Calculated properties

Task: estimate the HSE result for magnesium-doped Hf0.5Zr0.5O2 in the polar Pca2_1 phase, Mg on 6.25% of cation sites with compensating V_O on 3.12% of O sites (zero pressure, one Hf15Zr15Mg2O62 SQS) (remark: not checked against measurements).
Answer: a lattice parameter 5.228 Å, b-axis lattice constant 5.051 Å and c lattice parameter 5.085 Å

Task: estimate the r2SCAN+rVV10 result for Zn-Hf co-doped wurtzite AlN with 8.33% Zn and 8.33% Hf on the cation sites ((0001) film, equibiaxial strain -3%, one SQS realization, cell contents Al40Zn4Hf4N48).
Answer: average Z*_Born(N) for directions perpendicular to c -2.58 e and mean c-axis Born effective charge of N -2.75 e